DFT results

Calculations on Zr3SiO8 [I-42m] with r2SCAN+rVV10 yield an elongation of the equilibrium morphology of 1, a flatness of the equilibrium crystal shape of 1.08, a largest {hkl} Wulff area fraction of 30 %, an area-weighted mean surface energy from the Wulff construction of 1.77 J/m^2, a formation energy of a 5 nm nanoparticle of -3.455 eV atom⁻¹ and a sphericity of the Wulff shape of 0.96.
Calculations on trirutile-type Ta$_2$NiO$_6$ with r2SCAN+rVV10 yield an elongation of the equilibrium morphology of 1.24, a flatness of the equilibrium crystal shape of 1, a largest {hkl} Wulff area fraction of 38 %, an area-weighted mean surface energy from the Wulff construction of 1.544 J/m^2, a formation energy of a 5 nm nanoparticle of -2.599 eV atom⁻¹ and a sphericity of the Wulff shape of 0.94.
With r²SCAN, we obtain for Ba$_3$InB$_3$O$_9$ [R-3] an elongation of the equilibrium morphology of 1.21, a flatness of the equilibrium crystal shape of 1, a largest {hkl} Wulff area fraction of 46 %, an area-weighted mean surface energy from the Wulff construction of 0.86 J/m^2, a formation energy of a 5 nm nanoparticle of -2.737 eV atom⁻¹ and a sphericity of the Wulff shape of 0.915.
Calculations on NbPSe [Immm] with r²SCAN yield an elongation of the equilibrium morphology of 1.31, a flatness of the equilibrium crystal shape of 1.93, a largest {hkl} Wulff area fraction of 69 %, an area-weighted mean surface energy from the Wulff construction of 0.53 J/m^2, a formation energy of a 5 nm nanoparticle of -0.740 eV atom⁻¹ and a sphericity of the Wulff shape of 0.77.
With r2SCAN+rVV10, we obtain for Zr$_4$YN$_6$ [Cmcm] an elongation of the equilibrium morphology of 1.06, a flatness of the equilibrium crystal shape of 1.04, a largest {hkl} Wulff area fraction of 41 %, an area-weighted mean surface energy from the Wulff construction of 1.994 J/m^2 and a formation energy of a 5 nm nanoparticle of -1.778 eV atom⁻¹.
With r²SCAN, we obtain for IrInO$_4$ [P2$_1$/c] an elongation of the equilibrium morphology of 1.42, a flatness of the equilibrium crystal shape of 1.023, a largest {hkl} Wulff area fraction of 56 %, an area-weighted mean surface energy from the Wulff construction of 1.31 J/m^2, a formation energy of a 5 nm nanoparticle of -1.093 eV atom⁻¹ and a sphericity of the Wulff shape of 0.88.
Calculations on CrSi2-type Sn$_2$Hf with r2SCAN+rVV10 yield an elongation of the equilibrium morphology of 1.12, a flatness of the equilibrium crystal shape of 1, a largest {hkl} Wulff area fraction of 44 %, an area-weighted mean surface energy from the Wulff construction of 1.38 J/m^2, a formation energy of a 5 nm nanoparticle of -0.090 eV atom⁻¹ and a sphericity of the Wulff shape of 0.97.
Calculations on InCa$_2$ [Pnma] with r2SCAN+rVV10 yield an elongation of the equilibrium morphology of 1.01, a flatness of the equilibrium crystal shape of 1.07, a largest {hkl} Wulff area fraction of 19 %, an area-weighted mean surface energy from the Wulff construction of 0.79 J/m^2, a formation energy of a 5 nm nanoparticle of -0.272 eV atom⁻¹ and a sphericity of the Wulff shape of 0.96.
Calculations on Ruddlesden-Popper ZrBa$_2$O$_4$ [I4/mmm] with r2SCAN+rVV10 yield an elongation of the equilibrium morphology of 1, a flatness of the equilibrium crystal shape of 1.39, a largest {hkl} Wulff area fraction of 39 %, an area-weighted mean surface energy from the Wulff construction of 1.013 J/m^2, a formation energy of a 5 nm nanoparticle of -3.304 eV atom⁻¹ and a sphericity of the Wulff shape of 0.89.
With r²SCAN, we obtain for Gd$_3$SbO$_7$ [Cmcm] an elongation of the equilibrium morphology of 1.19, a flatness of the equilibrium crystal shape of 1.12, a largest {hkl} Wulff area fraction of 56 %, an area-weighted mean surface energy from the Wulff construction of 1.182 J/m^2, a formation energy of a 5 nm nanoparticle of -3.017 eV atom⁻¹ and a sphericity of the Wulff shape of 0.87.
With r²SCAN, we obtain for orthorhombic TiCaO$_3$ [Pnma] an elongation of the equilibrium morphology of 1, a flatness of the equilibrium crystal shape of 1, a largest {hkl} Wulff area fraction of 46 %, an area-weighted mean surface energy from the Wulff construction of 1.17 J/m^2, a formation energy of a 5 nm nanoparticle of -3.357 eV atom⁻¹ and a sphericity of the Wulff shape of 0.939.
Calculations on VTl$_3$Se$_4$ [I-43m] with r2SCAN+rVV10 yield an elongation of the equilibrium morphology of 1, a flatness of the equilibrium crystal shape of 1, an area-weighted mean surface energy from the Wulff construction of 0.282 J/m^2, a formation energy of a 5 nm nanoparticle of -0.566 eV atom⁻¹ and a sphericity of the Wulff shape of 0.93.
With r2SCAN+rVV10, we obtain for Ti$_3$Se$_4$ [P6$_3$/m] an elongation of the equilibrium morphology of 1.08, a flatness of the equilibrium crystal shape of 1, a largest {hkl} Wulff area fraction of 30 %, an area-weighted mean surface energy from the Wulff construction of 0.87 J/m^2, a formation energy of a 5 nm nanoparticle of -1.229 eV atom⁻¹ and a sphericity of the Wulff shape of 0.97.
With r²SCAN, we obtain for Zn$_3$Fe$_{13}$ [Amm2] an elongation of the equilibrium morphology of 1.04, a flatness of the equilibrium crystal shape of 1.02, an area-weighted mean surface energy from the Wulff construction of 2.081 J/m^2, a formation energy of a 5 nm nanoparticle of 0.217 eV atom⁻¹ and a sphericity of the Wulff shape of 0.95.
Calculations on K3TeCl [P21/m] with r2SCAN+rVV10 yield an elongation of the equilibrium morphology of 1.08, a flatness of the equilibrium crystal shape of 1.04, a largest {hkl} Wulff area fraction of 35 %, an area-weighted mean surface energy from the Wulff construction of 0.23 J/m^2, a formation energy of a 5 nm nanoparticle of -1.509 eV atom⁻¹ and a sphericity of the Wulff shape of 0.91.
With r²SCAN, we obtain for RbC$_4$O$_3$N$_2$H$_4$Cl [P2$_1$/c] an elongation of the equilibrium morphology of 1.089, a flatness of the equilibrium crystal shape of 1.72, a largest {hkl} Wulff area fraction of 30 %, an area-weighted mean surface energy from the Wulff construction of 0.15 J/m^2, a formation energy of a 5 nm nanoparticle of -0.782 eV atom⁻¹ and a sphericity of the Wulff shape of 0.86.
With r²SCAN, we obtain for VS$_2$I$_2$ [P-1] an elongation of the equilibrium morphology of 1.544.
With r²SCAN, we obtain for FeRu$_2$Si [Fm-3m] an elongation of the equilibrium morphology of 1, a flatness of the equilibrium crystal shape of 1, an area-weighted mean surface energy from the Wulff construction of 2.58 J/m^2, a formation energy of a 5 nm nanoparticle of -0.197 eV atom⁻¹ and a sphericity of the Wulff shape of 0.94.
Calculations on Sc4SbTe3 [I4/mmm] with r2SCAN+rVV10 yield an elongation of the equilibrium morphology of 1, a flatness of the equilibrium crystal shape of 1.09, an area-weighted mean surface energy from the Wulff construction of 0.612 J/m^2, a formation energy of a 5 nm nanoparticle of -1.135 eV atom⁻¹ and a sphericity of the Wulff shape of 0.83.
With r2SCAN+rVV10, we obtain for HgAg$_2$SiSeS$_3$ [Cm] an elongation of the equilibrium morphology of 1.1, a largest {hkl} Wulff area fraction of 31 % and a sphericity of the Wulff shape of 0.93.
Calculations on FeCoB [Fmmm] with r²SCAN yield an elongation of the equilibrium morphology of 1.04, a flatness of the equilibrium crystal shape of 1.03, an area-weighted mean surface energy from the Wulff construction of 2.63 J/m^2, a formation energy of a 5 nm nanoparticle of -0.031 eV atom⁻¹ and a sphericity of the Wulff shape of 0.96.
With r2SCAN+D4, we obtain for Sb$_8$Te$_3$ [R-3m] an elongation of the equilibrium morphology of 1, a flatness of the equilibrium crystal shape of 2.3, a largest {hkl} Wulff area fraction of 53 %, an area-weighted mean surface energy from the Wulff construction of 0.30 J/m^2 and a formation energy of a 5 nm nanoparticle of 0.039 eV atom⁻¹.
Calculations on Ga$_2$Ta$_3$ [P4/mbm] with r²SCAN yield an elongation of the equilibrium morphology of 1, a flatness of the equilibrium crystal shape of 1.013, a largest {hkl} Wulff area fraction of 59 %, an area-weighted mean surface energy from the Wulff construction of 2.50 J/m^2, a formation energy of a 5 nm nanoparticle of -0.044 eV atom⁻¹ and a sphericity of the Wulff shape of 0.96.
Calculations on RbYTe2 [P63/mmc] with r2SCAN+rVV10 yield an elongation of the equilibrium morphology of 1.1, a flatness of the equilibrium crystal shape of 1, a largest {hkl} Wulff area fraction of 46 %, an area-weighted mean surface energy from the Wulff construction of 0.50 J/m^2, a formation energy of a 5 nm nanoparticle of -1.511 eV atom⁻¹ and a sphericity of the Wulff shape of 0.94.